First-principles data

| crystal | system | theory | O Bader charge (one atom, 2.0 Å from the defect center) [e] | O Bader charge averaged over 2 atoms located 2.5 Å from the center of the defect [e] | Hf Bader charge (one atom, 2.5 Å from the defect center) [e] | O Bader charge (one atom, 2.6 Å from the defect center) [e] | Hf Bader charge (one atom, 2.6 Å from the defect center) [e] | O Bader charge (one atom, 2.7 Å from the defect center) [e] |
|---|---|---|---|---|---|---|---|---|
| monoclinic HfO2 | C_{O}–La_{Hf} center, charge +3, on the O site with 3 Hf at 2.04 to 2.14 Å | r2SCAN | -1.30 | -1.31 | 2.59 | -1.34 | 2.57 | -1.37 |